DFT results

| Crystal | Space group | Theory | Remark | Result |
|---|---|---|---|---|
| Fe3NiPt6 | P21/m | r²SCAN | - | formation energy per atom -0.25 eV per atom |
| tetragonal CuAgSr2Se2F2 | P-4m2 | r2SCAN shifted to the HSE06 gap | - | zero-frequency electronic refractive index 2.29; clamped-ion dielectric permittivity ε(∞) 5.23; refractive index at a wavelength of 589 nm 2.46; birefringence in the long-wavelength limit 0.065; refractive-index anisotropy at 589 nm 0.156; direct absorption onset at α = 1 μm⁻¹ 2.23 eV |
| trigonal PdSrAsO6 | P312 | r²SCAN | - | log-log slope of magnetic moment versus volume 0.09; modulus of hydrostatic compression 105 GPa |
| Cs2(AsF6)Cl | R-3m | r²SCAN | - | basal-plane hole effective mass 28 m_e |
| tetragonal EuCaCs2Sb2 | P-4m2 | r2SCAN+rVV10 | - | per-atom electron population of the occupied Cs(5p) states 6.0; centre of gravity of the occupied Cs 5p states with respect to the top of the valence band -10.52 eV; per-atom electron population of the occupied Eu(5d) states 1.5; per-atom electron population of the occupied Eu(4f) states 7.0; centre of gravity of the occupied Eu 4f states with respect to the top of the valence band -0.02 eV; per-atom electron population of the occupied Sb(5s) states 1.6 |
| monoclinic GaCs3Se3 | P21/c | r2SCAN+rVV10 | - | formation energy per atom -1.31 eV per atom |
| monoclinic C5H9Br4FeN2 | P21 | r2SCAN+rVV10 | - | formation energy per atom -0.29 eV per atom |
| monoclinic AgCeNaS3 | P21/m | r²SCAN | - | per-atom electron population of the occupied Ag(4d) states 9.8; centre of gravity of the occupied Ag 4d states with respect to the top of the valence band -3.17 eV; per-atom electron population of the occupied Ce(5d) states 2.1; per-atom electron population of the occupied Ce(4f) states 1.0; centre of gravity of the occupied Ce 4f states with respect to the top of the valence band -0.99 eV; per-atom electron population of the occupied S(3p) states 4.7 |
| rhombohedral Hf3Cu3S8 | R-3m | r²SCAN | - | Fermi-level density of states 0.26 per eV per atom |
| rhombohedral copper(II) hydrogen phosphate | R-3 | r²SCAN | - | elastic constant C11 101 GPa; elastic constant C12 31.2 GPa; elastic constant C13 25.3 GPa; elastic constant C33 54.0 GPa; elastic constant C44 32.2 GPa; elastic constant C14 5.5 GPa |
| tetragonal Ni4Ca3B4N3 | I4/mmm | r²SCAN | - | avg. Im ε_inter for λ from 800 to 2500 nm 15 |
| Pt4Ag | I4/mmm | r²SCAN | - | formation energy per atom 0.01 eV per atom |
| tetragonal IrNi4Y2Ge3 | P-4m2 | r²SCAN | - | compression modulus 147 GPa |
| SrLaAg2Ge2 | P-3m1 | r²SCAN | metallic, and in good metals electrons carry most of the heat | electronic thermal conductivity from the Wiedemann–Franz law at 300 K 13 W/mK; K/G 2.11; speed of sound (longitudinal) 3.89 km/s; shear wave velocity 2.10 km/s; Debye velocity 2.34 km/s; characteristic Debye temperature Θ 238 K; minimum phonon thermal conductivity 0.53 W/mK |
| monoclinic V2Ga2O7 | C2/c | r2SCAN+U | - | compression modulus 131 GPa |
| ScHfCo2Al4 | Amm2 | r²SCAN | - | Fermi-level DOS including spin-orbit effects 0.60 per eV per atom; cohesive energy with SOC 4.72 eV per atom |